r²SCAN+rVV10 run on tetragonal P42/nmc ZrO2 with Y and Ta substituting 6.25% and 6.25% of the cations, respectively, epitaxial constraint: polar phase (001), biaxial strain 0%, orientation of lowest energy for this phase, 1 SQS, Zr28Y2Ta2O64 finished: average Z*_Born(Y) = 4.02 e, average Z*_Born(Zr) = 5.43 e, average Z*_Born(Ta) = 6.22 e, average Z*_Born(O) = -2.70 e
r²SCAN+rVV10 run on P42/nmc-phase HfO2 whose cation sites are 6.25% Y and whose O sites are 1.56% vacant, the vacancies compensating the dopant, epitaxial constraint: polar phase (111), biaxial strain +2%, orientation of lowest energy for this phase, 1 SQS, Hf30Y2O63 (remark: the tetragonal cell is distorted, and is tetragonal only on average) finished: average Z*_Born(Y) = 3.94 e, average Z*_Born(Hf) = 5.16 e, average Z*_Born(O) = -2.58 e
r²SCAN+rVV10 run on (Y, Ta) co-doped monoclinic ZrO2 (P21/c) with 12.5% Y and 12.5% Ta on the cation sites, zero external stress, random alloy modelled by one Zr24Y4Ta4O64 SQS finished: average Z*_Born(Y) = 3.96 e, average Z*_Born(Zr) = 5.31 e, average Z*_Born(Ta) = 6.31 e, average Z*_Born(O) = -2.63 e
r²SCAN+rVV10 run on tetragonal P42/nmc HfO2 with Y and Ta substituting 6.25% and 6.25% of the cations, respectively, epitaxial constraint: polar phase (001), biaxial strain -2%, orientation of lowest energy for this phase, 1 SQS, Hf28Y2Ta2O64 (remark: the tetragonal cell is distorted, and is tetragonal only on average) finished: average Z*_Born(Y) = 3.97 e, average Z*_Born(Hf) = 5.22 e, average Z*_Born(Ta) = 6.10 e, average Z*_Born(O) = -2.60 e
r²SCAN+rVV10 run on Y-doped, O-deficient Pca2_1 Hf0.5Zr0.5O2 with Y on 6.25% of cation sites and O vacancies on 1.56% (charge-compensating) plus 3.12% (uncompensated) of the O sites, zero external stress, random alloy modelled by one Hf15Zr15Y2O61 SQS finished: average Z*_Born(Y) = 4.11 e, average Z*_Born(Hf) = 5.18 e, average Z*_Born(Zr) = 5.13 e, average Z*_Born(O) = -2.67 e
r²SCAN+rVV10 run on tetragonal P42/nmc Hf0.5Zr0.5O2 with Y and Nb substituting 12.5% and 12.5% of the cations, respectively, zero external stress, random alloy modelled by one Hf12Zr12Y4Nb4O64 SQS finished: average Z*_Born(Y) = 4.04 e, average Z*_Born(Hf) = 5.35 e, average Z*_Born(Zr) = 5.43 e, average Z*_Born(Nb) = 5.95 e, average Z*_Born(O) = -2.65 e
r²SCAN+rVV10 run on Y-substituted ZrO2 in the tetragonal P42/nmc structure (12.5% of cation sites, filled layer by layer in adjacent planes normal to the polar phase's c axis) with charge-balancing vacancies on 3.12% of the O sublattice, relaxed lattice, Zr28Y4O62 simulation cell (remark: the tetragonal cell is distorted, and is tetragonal only on average; the cell is held, and may deform if free; the atoms moved further after the cell was relaxed, which leaves some stress) finished: average Z*_Born(Y) = 4.01 e, average Z*_Born(Zr) = 5.37 e, average Z*_Born(O) = -2.68 e
r²SCAN+rVV10 run on P42/nmc HfO2 containing 6.25 cation% Y, compensating O vacancies on 1.56% and further uncompensated O vacancies on 3.12% of the O sites, zero external stress, random alloy modelled by one Hf30Y2O61 SQS (remark: the cell is held, and may deform if free) finished: average Z*_Born(Y) = 4.00 e, average Z*_Born(Hf) = 5.13 e, average Z*_Born(O) = -2.65 e
r²SCAN+rVV10 run on monoclinic (P21/c) Hf0.5Zr0.5O2 with Y on 6.25% of the cation sites and compensating vacancies on 1.56% of the O sites, clamped to the polar phase's (111) plane at +2% biaxial strain, in its own lowest orientation, one quasi-random Hf15Zr15Y2O63 cell finished: average Z*_Born(Y) = 3.93 e, average Z*_Born(Hf) = 5.15 e, average Z*_Born(Zr) = 5.24 e, average Z*_Born(O) = -2.60 e
r²SCAN+rVV10 run on Y,Gd-codoped polar orthorhombic (Pca2_1) HfO2 with Y on 3.12% and Gd on 3.12% of the cation sites and compensating vacancies on 1.56% of the O sites, zero external stress, random alloy modelled by one Hf30YGdO63 SQS finished: average Z*_Born(Y) = 3.99 e, average Z*_Born(Hf) = 5.17 e, average Z*_Born(Gd) = 4.00 e, average Z*_Born(O) = -2.59 e
r²SCAN+rVV10 run on monoclinic (P21/c) HfO2 with Y on 6.25% of the cation sites, compensating vacancies on 1.56% of the O sites and uncompensated vacancies on 1.56% of the O sites, stress-free, one quasi-random Hf30Y2O62 cell finished: average Z*_Born(Y) = 4.03 e, average Z*_Born(Hf) = 5.05 e, average Z*_Born(O) = -2.57 e
r²SCAN+rVV10 run on tetragonal (P42/nmc) ZrO2 with Y on 6.25% of the cation sites and compensating vacancies on 1.56% of the O sites, clamped to the polar phase's (111) plane at +2% biaxial strain, in its own lowest orientation, one quasi-random Zr30Y2O63 cell (remark: the tetragonal cell is distorted, and is tetragonal only on average) finished: average Z*_Born(Y) = 3.98 e, average Z*_Born(Zr) = 5.35 e, average Z*_Born(O) = -2.67 e
r²SCAN+rVV10 run on yttrium and fluorine co-doped monoclinic ZrO2 (P21/c) with cation-site and anion-site dopant fractions of 6.25% and 3.12% respectively, zero external stress, random alloy modelled by one Zr30Y2O62F2 SQS finished: average Z*_Born(Y) = 3.94 e, average Z*_Born(Zr) = 5.27 e, average Z*_Born(O) = -2.63 e, average Z*_Born(F) = -1.53 e
r²SCAN+rVV10 run on tetragonal (P42/nmc) ZrO2 with Y on 6.25% of the cation sites and Nb on 6.25% of the cation sites, clamped to the polar phase's (001) plane at 0% biaxial strain, in its own lowest orientation, one quasi-random Zr28Y2Nb2O64 cell finished: average Z*_Born(Y) = 4.03 e, average Z*_Born(Zr) = 5.44 e, average Z*_Born(Nb) = 6.13 e, average Z*_Born(O) = -2.70 e
r²SCAN+rVV10 run on polar o-HfO2 (Pca21) with 12.5% Y on the cation sublattice, 3.12% compensating vacancies on the O sublattice and sequential dopant filling of neighboring cation planes normal to the a axis, relaxed lattice, Hf28Y4O62 simulation cell finished: average Z*_Born(Y) = 3.97 e, average Z*_Born(Hf) = 5.14 e, average Z*_Born(O) = -2.58 e
r²SCAN+rVV10 run on t-phase (P42/nmc) HfO2 with Y and Sc dopants on 3.12% and 3.12% of the cation sites and compensating vacancies on 1.56% of the O sublattice, zero external stress, random alloy modelled by one Hf30YScO63 SQS (remark: the tetragonal cell is distorted, and is tetragonal only on average) finished: average Z*_Born(Y) = 3.95 e, average Z*_Born(Hf) = 5.21 e, average Z*_Born(Sc) = 3.83 e, average Z*_Born(O) = -2.60 e